DFT results

A (100) slab of YbCuSb₂ (ytterbium copper antimonide) (about 13 Å thick, with lutetium in place of the outermost ytterbium) was studied in DFT (LDA), where its DOS within ~0.2 eV of E_F equals 0.444 states/eV per atom.